An O atom (bonded to 3 In at 2.07 to 2.08 Å) in a-InGaO (In:Ga = 1:1) (undefected host, quenched structure no. 2) was studied in HSE06 on r²SCAN geometries (remark: such values missed their lab check; a learned potential made the glass), where its ¹⁷O C_Q equals 5.68 MHz. The reaction HexSH → C6H13S* + H* (by S-H scission, opening one of the surface's Si-N bonds; HexSH = hexanethiol) on amorphous Si3N4 with 4.3 NH2 and 4.3 NH per nm² (1.16 nm² cell) was studied in rev-vdW-DF2//r²SCAN+rVV10 (remark: not checked against measurements; its edge-sharing tetrahedra may be unusually reactive; one patch of a glass that a learned potential made; the slab has a lower form), where its reaction energy with the products still adsorbed, referenced to the separated reactants equals -0.81 eV. Hf5 Ir3 in P6_3/mcm (geometry optimized at the r²SCAN level) was studied in r²SCAN + Boltzmann transport with a constant mean free path (remark: not checked against measurements), where its three-axis average of the transverse orbital MR at a field-mean free path product of 100 T nm equals 5.2 %, its three-axis average of the transverse orbital MR at a field-mean free path product of 1000 T nm equals 92 %, its ordinary (orbital) longitudinal magnetoresistance averaged over three axes at a field–mean-free-path product of 100 T nm equals 2.4 % and its ordinary (orbital) longitudinal magnetoresistance averaged over three axes at a field–mean-free-path product of 1000 T nm equals 27 %. A Zn(Si)-Sb(Si) pair in diamond cubic silicon in Fd-3m (charge -1, atom: Sb with 3 Si at 2.54 to 2.55 Å and 1 Zn at 2.57 Å, part of the defect) was studied in PBEsol ΔSCF on r²SCAN geometries (remark: such values missed their lab check, which had only other elements; one k-point can split like atoms by about 0.3 eV), where its ΔE_B(Sb 3d) relative to Sb_Si (q = +1) equals -1.07 eV. Within RPBE//rev-vdW-DF2, Ru(cymene)(chd) adsorbed on Ru(10-15) precovered with 5.9 O per nm² (1.69 nm² cell, chd: 1,3-cyclohexadiene, cymene: p-cymene) (remark: the same calculation in rev-vdW-DF2 missed its lab check on clean surfaces; the layer rearranges into a higher form than its reference, and a lower one may exist; an adsorbed state may be short-lived; it may split as it lands; the search may have missed a lower arrangement of the layer) is found to have an E_ads (negative if bound) of 1.02 eV and a change in E_ads with respect to the pristine surface (positive = less strongly bound) of 3.07 eV. a pseudomorphic V film on Ir(100) (2 atomic layers thick) was studied in r²SCAN+rVV10, where its E_vac − E_F equals 3.62 eV, its nearest-neighbour distance between first-layer atoms and substrate Ir atoms equals 2.61 Å, its layer-resolved Hirshfeld spin moment per atom of the top layer, absolute value equals 2.22 μB and its surface-layer d-band centre with respect to the Fermi level equals 0.54 eV. the gas-phase reaction TiCl4(thf) → TiCl4 + THF (thf: tetrahydrofuran) was studied in a collision-limit estimate on PBE0-D3(BJ) (remark: not checked against measurements; at the collision or kT/h limit), where its log10 of an upper bound on the high-pressure rate constant in s⁻¹ at 300 °C equals 13.1. gaseous CHF3 (name: trifluoromethane) was studied in binary-encounter-Bethe (BEB) theory on Hartree-Fock orbitals with an ωB97M-V threshold (remark: its ionization threshold is unsure), where its maximum total electron ionization cross section σ_max equals 4.66 Å².